According to HISS, a neutral La vacancy in La2AsSe [I41/amd] (32-atom cell) has a density of states within about 0.4 eV of the Fermi energy of 0.247 states/eV per atom. According to LDA, Ni_Co⁰ in Ti₂CoNi₂Si₄ [P3m1] (pure-element reservoirs, 36-atom supercell) (remark: doubtful: it includes the strain energy of another functional's geometry) has a formation energy E_f of -0.02 eV.